compound & symmetry & system & theory & result \\
\hline
Na₂Mn₃Cl₈ (sodium manganese chloride) & R-3m, rhombohedral & moments aligned ↑↑↓ & r2SCAN meta-GGA & magnetic moment per atom 0.38 Bohr magnetons per atom \\
Sr3Bi2O4Te2 & R-3m & - & r2SCAN+D3(BJ) & hole effective mass (harmonic mean over directions) 0.258 mₑ \\